Computed values

1. barium iron tantalate (Ba₂FeTaO₆) (#123): PET-OMat-S (machine-learned potential) (remark: not the ground state) stiffness matrix element C44 96.50 GPa, isotropic Poisson ratio (VRH) 0.235, longitudinal sound velocity vl (polycrystalline) 6.035 km s⁻¹, polycrystalline transverse sound velocity 3.551 km s⁻¹, Debye temperature derived from elastic moduli 487.5 K
2. WSe3 (Pm-3m): DFT (PBEsol) stiffness matrix element C44 15.30 GPa
3. In₆N₂As₃Sb (#156): PET-MAD-S 1.6 (machine-learned potential) stiffness matrix element C44 22.95 GPa, isotropic Poisson ratio (VRH) 0.330, empirical Vickers hardness estimate 3.746 GPa, longitudinal sound velocity vl (polycrystalline) 4.047 km s⁻¹, polycrystalline transverse sound velocity 2.037 km s⁻¹, Debye temperature derived from elastic moduli 233.8 K
4. BaCaTi₂O₆ (#99): MACE-MPA-0 (machine-learned potential) stiffness matrix element C44 46.37 GPa, isotropic Poisson ratio (VRH) 0.251, longitudinal sound velocity vl (polycrystalline) 5.544 km s⁻¹, polycrystalline transverse sound velocity 3.195 km s⁻¹, Debye temperature derived from elastic moduli 450.5 K